BaNaSeF (space group P4/nmm) by HSE06+BSE -> index of refraction at 589 nm (excitons included) 2.256
PdNi2 (space group P-3m1) by WC -> N(E) within ~0.2 eV of E_F 1.641 states/eV per atom, avg. Fermi velocity v_F 2.592 10⁵ m/s, spin polarization P close to the Fermi level -76.90 %, highest spin magnetic moment among all atomic sites 0.769 μB
Mg2La3Sn (space group Cmmm), +2.4% strain applied along the [010] axis by BEEF-vdW -> theoretical band gap 0.00 eV
In3S4 (space group Fd-3m), +2% biaxial strain in the (001) plane by TASK -> N(E) within ~0.4 eV of E_F 0.333 states/eV per atom
Sr2In2O2S3 (space group C2/m) by DFT-PBEsol -> atomic volume 20.7 Å3/atom
Zr3Ti3GaBi2 (space group P-62m), ε_biax = +2.4% in the (0001) plane, all other strains zero by vdW-DF3-opt2 -> theoretical band gap 0.00 eV
ScBi3Ru2O9 (space group C2/m), at 5 GPa by DFT-PBEsol -> atomic volume 12.4 Å3/atom
YScO4 (space group Cm), +1% biaxial strain in the (001) plane by SevenNet-0 (machine-learned potential) -> atomic volume 12.2 Å3/atom
C3H6N10Se3 (space group P1), at 2 GPa by r2SCAN+D3(BJ) -> lattice parameter a 3.929 angstrom, length of lattice vector b 7.343 angstrom, length of lattice vector c 8.563 angstrom, theoretical density 2.913 g cm⁻³, mean distance to the closest neighbouring atom 1.308 angstrom, average distance from the Se site to the atoms in its nearest-neighbour shell 1.911 angstrom
Sc3In2Al2N7 (space group R3m) by DFT (r2SCAN) -> m_e* 0.50 m_0
Sc3Pd2Sn4 (space group P-6) by PET-OMAD-S (machine-learned potential) -> C44 34.41 GPa, Poisson's ratio (Hill) 0.350, aggregate compressional wave velocity V_P 4.220 km s⁻¹, transverse wave speed c_T in a polycrystalline solid 2.026 km s⁻¹, elastic Debye temperature θ_D 247.4 K
Co2Ni2CuRu2 (space group Pm) by DFT-PBEsol -> E_f 0.18 eV atom⁻¹
ordered NbGa0.5Al1.5 (space group R-3m) by HSE03 -> G_VRH 92.95 GPa, isotropic Young's modulus in the Voigt–Reuss–Hill (VRH) scheme 231.2 GPa, C11 268.8 GPa, C12 88.96 GPa, C13 85.02 GPa, C33 298.0 GPa
NiN4H6O4 (space group C2/m), at 2 GPa by rev-vdW-DF2 (remark: doubtful) -> m_e* 1.94 m_0
Ca2ZnGe2O7 (space group P-421m) by DFT (r2SCAN) -> lattice parameter a 7.972 angstrom, length of lattice vector c 5.166 angstrom, theoretical density 4.074 g cm⁻³, mean distance to the closest neighbouring atom 1.873 angstrom [observed: a = 7.95, c = 5.186 Å (melilite type, high-temperature polymorph, average structure of incommensurate phase)]
BaSr2Hg4 (space group Immm), -4.5% equibiaxial strain in (001) by MS-B86bl -> N(E) within ~0.2 eV of E_F 0.715 states/eV per atom
Hg3ZrSe2Br6 (space group P21/c) by DFT (r2SCAN) -> hole effective mass (harmonic mean over directions) 2.010 m_0
ZnGa2SnO6 (space group R3), +3% uniaxial strain along [11-20], other dimensions held by hybrid DFT (HSE06) -> theoretical min. direct gap 3.517 eV, strain energy 9.437 meV/atom, σ_uniaxial (tensile > 0) 9.734 GPa
Ta2Au (space group Fmmm) by MACE-MPA-0 (machine-learned potential) -> atomic volume 18.1 Å3/atom
Ti3Ni2In3 (space group P-62m) by SevenNet-0 (machine-learned potential) -> softest optical mode frequency at q = 0 (negative if unstable) 62.66 1/cm
AgLi2IrH6 (space group P-3m1) by DFT (LDA) -> theoretical min. direct gap 2.480 eV
Sr2RuS4 (space group I4/mmm), at 4 GPa by hybrid DFT (HSE06) -> N(E) within ~0.2 eV of E_F 0.245 states/eV per atom
ZnBi2 (space group P-3m1), +1.8% [1-100]/[0001] shear strain by DFT-PBEsol -> avg. Fermi velocity v_F 7.611 10⁵ m/s, shear stress σ_s 0.322 GPa
Ti3Se5Te (space group R3) by N12 -> N(E) within ~0.2 eV of E_F 0.402 states/eV per atom
ordered Si0.5Sn0.5 (space group I-4) by DFT (r2SCAN) -> atomic volume 26.8 Å3/atom
alpha-PbO2 (space group Pbcn) by BEEF-vdW -> theoretical band gap 0.00 eV [observed: PbO2 (β, P42/mnm): optical gap 1.7 eV]
MoCo5Al2 (space group R-3m) by DFT (r2SCAN) (remark: doubtful) -> N(E) within ~0.2 eV of E_F 0.551 states/eV per atom, spin polarization P close to the Fermi level -12.00 %, highest spin magnetic moment among all atomic sites 2.155 μB
NaAu3ZrTe4 (space group P-43m) by SevenNet-l3i5 (machine-learned potential) -> atomic volume 32.6 Å3/atom
SeO2 (space group P42/mbc) by HSE06+D3(BJ) -> theoretical min. direct gap 5.312 eV, median energy of optical transitions 8.549 eV
Mg2Pt3Si (space group R-3m) by MS-PBEl -> N(E) within ~0.2 eV of E_F 0.239 states/eV per atom
La2NiPdZn (space group Imm2) by DFT-PBEsol -> softest optical mode frequency at q = 0 (negative if unstable) 77.30 1/cm
ordered Mo1.5W1.5Sn (space group R-3) by DFT-PBEsol -> E_f 0.16 eV atom⁻¹